Si2CGe [P3m1, No. 156] by SCAN -> DOS within ~0.2 eV of E_F 0.141 states/eV per atom
Ni5AuZn6 [Pmmm, No. 47], +1% biaxial strain in the (100) plane by DFT (LDA) -> cell volume per atom 12 Å^3/atom
B3 silver chloride by revPBE (remark: doubtful: it includes the strain energy of another functional's geometry) -> energy relative to the rock-salt phase -65.79 meV atom⁻¹
BaSr2Sn3O9 [P-3m1, No. 164] by DFT-PBE -> calculated minimum direct band gap 0.463 eV
Ga2InN3 [P-3m1, No. 164], +2% uniaxial strain along [11-20], other dimensions held by DFT (LDA) -> calculated band gap 0.0 eV
ScSbSeTe2 [P21/m, No. 11] by PET-OMAD-S+D3(BJ) (machine-learned potential) (remark: without LO-TO splitting) -> highest phonon wavenumber at q = 0 (without LO–TO splitting) 255 cm^-1
germanium selenide, sheet, -1.6% uniaxial strain in its plane, at right angles to a shortest lattice vector by HSE06@PBE -> calculated band gap 2.9 eV
ZnTe [F-43m], -1.5% uniaxial strain along [110] by PBE+D3(BJ) -> calculated minimum direct band gap 1.262 eV [expt.: unstrained ZnTe (F-43m): band gap 2.26 eV (298 K)]
AuAgSc2 [Fm-3m] by MACE-MPA-0 (machine-learned potential) -> incompressibility 78 GPa
ZnTiIr2 [Fm-3m], -2.4% biaxial strain in the (111) plane by DFT (LDA) -> energy difference ΔE with respect to the unstrained lattice 27.29 meV atom⁻¹, mean biaxial stress (tension positive) -13.40 GPa
GeSiC2 [Pmm2, No. 25] by DFT-PBEsol -> DOS within ~0.2 eV of E_F 0.258 states/eV per atom, average electron speed at the Fermi level 7.633 10⁵ m/s
NiCuAl2 [P4/mmm, No. 123] by DFT (LDA) (remark: doubtful: it includes the strain energy of another functional's geometry) -> heat of formation -0.5 eV atom⁻¹
Rh6AgNi [P-6m2, No. 187] by vdW-DF-C09 (remark: doubtful: it includes the strain energy of another functional's geometry) -> heat of formation 0.2 eV atom⁻¹
InAlN2 [Pmc21, No. 26] by DFT-PBEsol -> cell volume per atom 13 Å^3/atom
Hg4SeS3 [P-43m, No. 215] by Stillinger-Weber (force field) -> incompressibility 64 GPa
rock-salt TiC [Fm-3m] by GFN1-xTB (tight binding) (remark: without LO-TO splitting) -> highest phonon wavenumber at q = 0 (without LO–TO splitting) 379 cm^-1